At the DFT (r2SCAN) level, NbN (Fm-3m) (fully relaxed (001)[100] shear deformation) (remark: in r2SCAN the structure is unstable, or nearly so, even before it's strained) shows a true stress in shear at 11.4% strain of 6.92 GPa, a true stress in shear at 11.8% strain of 6.80 GPa, a true stress in shear at 12.2% strain of 6.57 GPa and a true stress in shear at 14% strain of 5.25 GPa.